When the reaction HfCl4 → HfCl3* + Cl* at a full inhibitor layer of aniline (bound by aniline + OH* → C6H6N* + H2O; 3.3 per nm²) on hydroxylated hexagonal La2O3(0001) (10.0 OH/nm²) (supercell area of 1.20 nm²) is calculated with HSE06-D3(BJ)//r²SCAN+rVV10 (remark: not checked against measurements; from a constrained structure, not a true saddle; other bonds change too; the slab has a lower form; the surface has many forms, and lower ones may exist; the top may be a constrained point on the way into the layer), the transition-state level, with the zero of energy at the separated reactants is -0.16 eV and the inhibitor-induced shift in transition-state energy (inhibited minus uninhibited surface, each at its best site) is 3.40 eV.